{"formula": "α-cristobalite SiO2(101) surface with a single-silanol density of 4.9 nm⁻²", "case": "reaction O-Si(nPr)(OMe)2* + H2O + H2O → O-Si(nPr)(OH)(OMe)* + MeOH + H2O (co-reactant's ligand exchange; following O-H* + Si(nPr)(OMe)3 → O-Si(nPr)(OMe)2* + MeOH; the grafted Si is bonded to one O of the surface), 1.63 nm² cell", "xc": "RPBE//r²SCAN+rVV10", "remark": "not checked against measurements", "co-adsorption energy of both molecules before reaction (negative if bound) [eV]": -0.55, "reaction energy (from the separated reactants to the separated products) [eV]": -0.26, "reaction energy (from the separated reactants to the separated products, at the best site found) [eV]": -0.17, "reaction energy (from the separated reactants to the adsorbed products, before desorption) [eV]": -0.32, "desorption energy of both gaseous products [eV]": 0.05}
{"formula": "(100) silicon with a 2×1 dimer reconstruction and every dimer atom singly H-terminated", "case": "etch step (*Si)2(*SiH)SiF + HF(g) + H2O(g) → (*Si)2SiF2 + *SiH2 + H2O(g) (HF breaking the Si-Si dimer bond, with H2O as the proton's relay; biaxially strained by -2%), 1.14 nm² cell", "xc": "RPBE//r²SCAN+rVV10", "remark": "not checked against measurements", "co-adsorption energy of both molecules before reaction (negative if bound) [eV]": -0.30, "reaction energy (from the separated reactants to the separated products) [eV]": -0.89, "reaction energy (from the separated reactants to the adsorbed products, before desorption) [eV]": -0.83, "desorption energy of the gaseous product [eV]": -0.06}